Simulation summary

Q: What does r2SCAN+rVV10 give for the band of the C-H stretch of CH bonded to two C and Hf (8 modes per cell) at the reacting site after the step O-H* + Hf(MeCp)2Me(OMe) → O-Hf(MeCp)2(OMe)* + CH4 on hydroxylated α-cristobalite SiO₂(101) (single silanols, 4.9 OH/nm²) (1.6 nm² surface cell) (remark: not checked against measurements; the product may have lower forms)?
A: The infrared band strength per cell for out-of-plane polarisation is 5.6 km/mol.

Q: What does PBEsol give for the band of the rock of NH2 bonded to Si (2 modes per cell) at the reacting site after the step N-H* + HfCl4 → N-HfCl3* + HCl on Si(100)-(2×1) with coadsorbed NH₂ and H (one pair per dimer, all NH₂ along one edge of the dimer row) (1.2 nm² surface cell) (remark: not checked against measurements; the product may have lower forms; rough, from few k-points)?
A: The in-plane IR intensity per cell (x + y) is 140 km/mol.

Q: What does PBEsol give for the band of the antisymmetric N-H stretch of hydrogen-bonded NH2 bonded to Si (the higher in wavenumber of 2 such; one mode per cell) at the reacting site after the step N-MoF5* + NH3 → N-MoF4(NH2)* + HF (earlier: MoF6 binds at N-H and loses F as HF; one surface proton had also moved) on β-Si3N4(0001) with 6.0 NH2 and 6.0 NH per nm² (1.5 nm² cell) (remark: not checked against measurements; the product may have lower forms)?
A: The infrared band strength per cell for out-of-plane polarisation is 8.0 km/mol.

Q: What does PBEsol give for the band of the skeletal bend at Al bonded to six O (mixed with the antisymmetric Al-O stretch of O bonded to two Al and Hf; skeletal bend at Hf bonded to six O; one mode per cell) at the reacting site after the step O-H* + Hf(OMe)4 → O-Hf(OMe)3* + MeOH on hydroxylated α-Al2O3(0001), with 15.3 bridging OH per nm² (1.4 nm² cell) (remark: not checked against measurements; the product may have lower forms; less sure, as it couples to atoms that were held; rough, from few k-points)?
A: The in-plane IR intensity per cell (x + y) is 140 km/mol.